* 4H-tin disulfide: r²SCAN+rVV10 unit-cell parameter a 3.663 Å, cell parameter along the c axis 11.94 Å; vs experiment: a = 3.645 Å (4H)
* TaNb5W2 (I4/mmm), (100) surface, 4.6 Å film: r²SCAN work function 4.53 eV
* lutetium bismuth oxide Lu2BiO2 (No. 139): r²SCAN+D3(BJ)-ATM formation energy per atom -2.90 eV per atom
* Ag5In intermetallic (No. 160): HSE12s (remark: doubtful) near-Fermi-level density of states (DOS, window half-width ≈ 0.4 eV) 0.218 states/eV per atom
* FeAl5 intermetallic (No. 140), neutral V_Fe defect, 24-site supercell, μ_Al at the Al-rich limit: HSE06 (remark: doubtful: it includes the strain energy of another functional's geometry) ΔEf 0.89 eV
* InBi3SSeTe4 (No. 8): OFR2 (remark: doubtful) reciprocal of the direction-averaged inverse hole effective mass 0.309 m_e
* Ag2Cu3Al8 (Cmmm), (110) surface, 13.7 Å film: r²SCAN+SOC work function 4.34 eV
* YSc2InN4 (Imma): mBEEF (remark: doubtful: it includes the strain energy of another functional's geometry) formation energy per atom -1.44 eV per atom
* copper iridium sulfide CuIrS2 (No. 12), (001) face, 12.2-Å-thick slab: SCAN+rVV10 E_vac − E_CBM 4.61 eV
* LuSi2NbO8 (No. 82), neutral V_Nb defect, calculated in a cell of 48 atoms: EV93 total spin moment per cell 5.003 μ_B, largest local spin magnetic moment μ_spin 0.434 μ_B
* BaZrAs2O8 (No. 147), Ti_As defect, 1/6 substitution: PBEsol total spin moment per cell 1 μ_B, largest local spin magnetic moment μ_spin 0.329 μ_B
* Sn3Te2S2 (No. 2), Sb_Te defect, 1/10 substitution: rev-vdW-DF2 near-Fermi-level density of states (DOS, window half-width ≈ 0.4 eV) 0.371 states/eV per atom
* HfZr2MoC4 (R3m), (11-20) surface, 8.1 Å film: r²SCAN near-Fermi-level density of states (DOS, window half-width ≈ 0.2 eV) 0.285 states/eV per atom
* CaPdAuGa2, (100) film, about 8 Å thick (on the ordered crystal's own axes), with Cd for the outermost Au: PBEsol work function 3.97 eV
* CaRhGa3 (I4mm), (100) surface, 10.5 Å film: PBEsol work function 3.93 eV
* Sc3C2Sb (No. 194), neutral V_Sc defect (6-fold site), 36-atom supercell, referenced to the pure elements: PET-OMat-S (machine-learned potential) ΔEf 7.91 eV
* In2Ga2STe3 (No. 160), neutral Te_In defect (next to 3 S and 3 Te), calculated in a cell of 32 atoms: r²SCAN near-Fermi-level density of states (DOS, window half-width ≈ 0.4 eV) 0.376 states/eV per atom
* Mn3Fe4 intermetallic (No. 146): PBEsol+DMFT long-time d-shell moment in the paramagnet (maximum over sites) 1.718 μ_B, maximum instantaneous local moment of a d shell 2.579 μ_B
* ordered InAs0.5Sb0.5 (No. 122): PBEsol atomic volume 31.3 A^3/atom
* Ag2CdSiS3Te (No. 8): PET-OMat-S (machine-learned potential) lowest optical phonon frequency at Γ (imaginary shown as negative) 33.71 cm⁻¹
* Y6Rh4Zn5Au intermetallic (No. 38): PET-OMAD-S (machine-learned potential) atomic volume 19.8 A^3/atom
* YFe4Sn6 intermetallic, thin (001)-oriented layer, ca. 9 Å thick, in the ordered crystal's own setting, outermost Sn sites occupied by Si: r²SCAN total magnetic moment per atom 0.78 μB/atom
* TiTa2Mo6 intermetallic (No. 162), Mn_Mo defect, 1/18 substitution: PBEsol near-Fermi-level density of states (DOS, window half-width ≈ 0.4 eV) 0.671 states/eV per atom
* AlSn4 intermetallic (No. 68): HSE06 (remark: doubtful: it includes the strain energy of another functional's geometry) formation energy per atom 0.17 eV per atom